Simulation summary

Compound, Symmetry, System, Theory, Remark, Result, lab value
(001) Pd2SnP surface, "Pnma, #62", slab thickness = 13.6 Å, r2SCAN, doubtful, DOS within ~0.2 eV of EF 0.360 states/eV per atom, -
chalcopyrite silver aluminum telluride, -, "P_Te defect, site fraction 1/16", AM05, -, calculated widest band gap in the vicinity of the Fermi level 1.351 eV; calculated energy gap between occupied and unoccupied states 0.000 eV, "undoped AgAlTe2 (chalcopyrite, I-42d): band gap = 2.27 eV (direct)"
(010) HfRhAl surface, "Pnma, #62", slab thickness = 8.5 Å, PBEsol, -, work function Φ 4.5 eV, -
RbGeFBr2, "P2_1/m, #11", "V_Br^0 defect, supercell size: 40 atoms", r2SCAN, doubtful: the result may have an error that comes from the set-up or the analysis, largest local magnetic moment (spin contribution) 0.118 μB, -
InGaAl3As3Sb2, "C222, #21", -, r2SCAN, -, hole eff. mass (directional harmonic avg.) 0.180 m0; enthalpy of mixing ΔH_mix from the I-4m2 end members Ga2Al3As3Sb2 and In2Al3As3Sb2 0.183 meV atom⁻¹, -
(110) YMoN3 surface, "P2_1/m, #11", slab thickness = 8.9 Å, HISS+SOC, -, calculated lowest direct band-gap energy E_dir 2.949 eV, -
Al4NP2As, "Cm, #8", "N_As^0 defect, supercell size: 32 atoms", HSE06, -, calculated widest band gap in the vicinity of the Fermi level 0.977 eV; calculated energy gap between occupied and unoccupied states 0.977 eV, -
NiV2Se6, C2/m, "sheet, 2 layers", HSE06+D3(BJ), -, work function Φ 5.3 eV, -
Hf5BN4, "I4/m, #87", -, PET-MAD-S 1.6 (machine-learned potential), -, heat of formation -1.7 eV atom⁻¹, -
Ti3VPd8, "C2/m, #12", -, HSE06, doubtful: it includes the strain energy of another functional's geometry, heat of formation -0.7 eV atom⁻¹, -
BaSrCd2Sb2Br2, "P2/m, #10", -, PBEsol, -, atomic volume 33 Å³ per atom, -
TiNb3, "Fm-3m, #225", "V_Nb^0 defect (next to 8 Nb), supercell size: 32 atoms", r2SCAN+SOC, -, DOS within ~0.4 eV of EF 1.295 states/eV per atom, -
Y4N3, R-3m, "(11-20) surface, 6.9 Å film", MACE-MPA-0 (machine-learned potential), -, surface energy σ 1.4 J/m^2, -
Co3NiP4, Pm, "neutral P vacancy (next to 5 Co and 1 Ni), 32-atom cell", SOGGA, -, DOS within ~0.4 eV of EF 0.503 states/eV per atom, -
PuOF (plutonium oxyfluoride), "P4/nmm, #129", "(100) surface plane, slab thickness = 9.8 Å", rMS-RPBEl, doubtful: it includes the strain energy of another functional's geometry, surface energy σ 0.7 J/m^2, -
PbCdSn2SeS3, "Cm, #8", -, PBEsol, -, crystallographic density Dx 6.330 g cm⁻³; ⟨dNN⟩ 2.791 Å; cell parameter a 13.40 Å; b 4.073 Å; lattice constant c 7.145 Å; cell angle beta (conventional cell) 100.0 °, -